SrGa3(BO3)4 in R32, no. 155
functional: r2SCAN meta-GGA
bulk-to-shear modulus ratio: 2.80
longitudinal elastic wave velocity (v_l): 7.51 km s⁻¹
shear wave velocity: 3.69 km s⁻¹
mean sound speed: 4.15 km s⁻¹
characteristic Debye temperature Θ: 574 K
glass limit of κ_lat: 1.8 W/m·K

ErRh3B in Pm-3m, no. 221
functional: r2SCAN meta-GGA
total magnetic moment μ_tot excluding 4f electrons: 0.48 μB per formula unit
magnetization excluding 4f moments: 0.078 T
spin polarization P at E_F (%, excl. 4f moments): 5

Gd2Pt in Pnma
functional: r2SCAN meta-GGA
shear modulus: 20.4 GPa
modulus of elasticity in tension: 55.9 GPa
Poisson's ratio ν: 0.37
D_calc: 11 g/cm³
bulk modulus under hydrostatic loading: 70.2 GPa
A^U: 0.61

Ba8BiSb3At4 in R-3m, no. 166
functional: r²SCAN+rVV10
formation energy from the elements: -1.55 eV atom⁻¹

Rb2Li2PuO6 in R-3m, no. 166
functional: r2SCAN meta-GGA
electron occupation of the 4p subshell per rubidium atom: 5.9
centroid of the occupied Rb 4p PDOS (E_VBM = 0): -9.03 eV
electron occupation of the 6d subshell per plutonium atom: 1.7
centroid of the occupied Pu 6d PDOS (E_VBM = 0): -3.08 eV
electron occupation of the 5f subshell per plutonium atom: 4.7
centroid of the occupied Pu 5f PDOS (E_VBM = 0): -2.19 eV

Ba4EuPt3O12 in C2/m
functional: r2SCAN meta-GGA
ρλ product along the least favorable axis: 171 ×10⁻¹⁶ Ω m²
charge-current spin polarization P_j: 99 %

YZr2Sn in Cmcm, no. 63
functional: r2SCAN meta-GGA
reflectance (λ = 450 nm): 47 %
reflectance (λ = 550 nm): 53 %
reflectance (λ = 633 nm): 50 %
reflectance (λ = 650 nm): 50 %

Rb2MnS2 in Ibam
functional: HSE06 hybrid DFT
theoretical minimum vertical gap between the valence and conduction bands: 3.61 eV

Cs2US4 in I4/mmm
functional: HSE06 hybrid DFT
theoretical bandgap: 1.40 eV

Ca2CuGe3 in Fmmm, no. 69
functional: r2SCAN meta-GGA
mean imaginary part of the interband dielectric function from 800 to 2500 nm: 14

Sr2IrCu3Ge4 in P-4m2, no. 115
functional: r2SCAN meta-GGA
V/N: 18.5 Å³ per atom

Sc3Ni4Si4 in Immm, no. 71
functional: r2SCAN meta-GGA
mean atoms-in-molecules (AIM) charge on Sc: 1.61 e
mean atoms-in-molecules (AIM) charge on Ni: -0.79 e
mean atoms-in-molecules (AIM) charge on Si: -0.41 e

Li2S in Pnma, no. 62
functional: r²SCAN shifted to the HSE06 gap
n (E ∥ a, λ = 589 nm): 2.11
n_b(589 nm): 2.10
RI at 589 nm (along c): 2.10

Sb2TeSe5 in Cmcm, 121Sb Mössbauer spectrum
functional: r²SCAN+rVV10
δ(Sb) relative to InSb: -6.04 mm/s
nuclear quadrupole coupling constant of antimony: 2.64 mm/s
main component V_zz of the EFG tensor at Sb: -6.03 ×10²¹ V/m²
asymmetry parameter of the electric field gradient at Sb: 0.01

NaZnSc(SO4)3 in R3c
functional: r2SCAN meta-GGA
minimum S–O interatomic distance: 1.46 angstrom
minimum Zn–O interatomic distance: 2.03 angstrom
minimum Sc–O interatomic distance: 2.05 angstrom
minimum Na–O interatomic distance: 2.39 angstrom

Sc2Co2Ge in Immm, no. 71
functional: r2SCAN meta-GGA
magnetic moment on the scandium atom: -0.30 μ_B
magnetic moment on the cobalt atom: 1.14 μ_B
magnetic moment on the germanium atom: 0.03 μ_B

TlYCrCl6 in C2, no. 5
functional: r²SCAN+U+rVV10
density-of-states mass of conduction electrons: 9.9 m₀
effective conduction band density of states (300 K): 7.9e+20 per cm³
spacing of the two lowest conduction bands in the spin channel of the CBM: 1.49 eV
E_CBM(opposite spin) − E_CBM: 1.35 eV
hole eff. mass: 12 m₀
hole density-of-states effective mass: 8.2 m₀

Ag4RhF7 in C2/m
functional: r2SCAN meta-GGA
ΔE(VB1–VB2): 0.00 eV

La2GdMg3Rh2Pt in Amm2, no. 38
functional: r2SCAN meta-GGA
D(E_F): 0.56 per eV per atom

YNi5Al7 in Imm2
functional: r2SCAN meta-GGA
imaginary part of the interband dielectric function at 0.5 eV: 112
imaginary part of the interband dielectric function at 0.75 eV: 63
imaginary part of the interband dielectric function at 1 eV: 45
imaginary part of the interband dielectric function at 1.25 eV: 34
imaginary part of the interband dielectric function at 1.5 eV: 24
imaginary part of the interband dielectric function at 2 eV: 16

C6H20CuMnO16 in P-1, no. 2
functional: r²SCAN+U+rVV10
theoretical bandgap: 1.72 eV

Li2TaO3 in C2/m
functional: r2SCAN meta-GGA
elastic modulus c46: -18.7 GPa

Na6BeS4 in P63mc, no. 186
functional: r2SCAN meta-GGA
mean atoms-in-molecules (AIM) charge on Na: 0.84 e
mean atoms-in-molecules (AIM) charge on Be: 1.67 e
mean atoms-in-molecules (AIM) charge on S: -1.68 e

La2AuSb in Cmcm, no. 63
functional: r²SCAN+rVV10
V/N: 31.2 Å³ per atom

4H-SrMnO3 in P63/mmc, no. 194
functional: r²SCAN + SOC
magnetocrystalline anisotropy K: -0.18 MJ/m³
E_MCA: -0.066 meV per magnetic atom

Sr4PtZr3O12 in P-1
functional: r2SCAN meta-GGA
bulk modulus B: 167 GPa

filled skutterudite SrCo4Sb12
functional: r2SCAN meta-GGA
Bader volume averaged over Sr sites: 18.7 Å^3
Bader volume averaged over Co sites: 13.8 Å^3
Bader volume averaged over Sb sites: 26.1 Å^3

ScHfTe4 in P2/m, no. 10
functional: r²SCAN+rVV10
electron occupation of the 3d subshell per scandium atom: 1.8
occupied Sc 3d band center relative to the Fermi level: -1.72 eV
electron occupation of the 5d subshell per hafnium atom: 2.8
electron occupation of the 5s subshell per tellurium atom: 1.8
occupied Te 5s band center relative to the Fermi level: -10.47 eV
electron occupation of the 5p subshell per tellurium atom: 4.4

CsBaMoF6 in Imma, no. 74
functional: r²SCAN+U
density-of-states mass of conduction electrons: 1.0 m₀
effective conduction band density of states (300 K): 2.6e+19 per cm³
spacing of the two lowest conduction bands in the spin channel of the CBM: 0.89 eV
E_CBM(opposite spin) − E_CBM: 0.65 eV
hole density-of-states effective mass: 21 m₀
N_v at 300 K: 2.5e+21 per cm³

Ba8AuGa2 in C2/m, no. 12
functional: r2SCAN meta-GGA
elastic modulus c44: 11.2 GPa
elastic modulus c55: 6.1 GPa
elastic modulus c66: 12.5 GPa
elastic modulus c15: -2.8 GPa
elastic modulus c25: 0.0 GPa
elastic modulus c35: -2.8 GPa

C9H14ClNO4S2 in P-1, no. 2
functional: r²SCAN+rVV10 shifted to the HSE06 gap
E_onset (direct absorption, α = 1/μm): 4.95 eV
theoretical absorption threshold measured from the band-gap energy: 0.18 eV
E_onset (direct absorption, α = 10/μm): 5.19 eV
direct-transition absorption coefficient α(589 nm): 0.00 per μm
ideal PCE at 0.5 μm absorber thickness (direct transitions only): 0.0 %

Y12Ni6Ge in Im-3, no. 204
functional: r2SCAN meta-GGA
NN Ni–Ni separation: 2.35 angstrom
minimum Y–Ni interatomic distance: 2.65 angstrom
minimum Y–Ge interatomic distance: 3.44 angstrom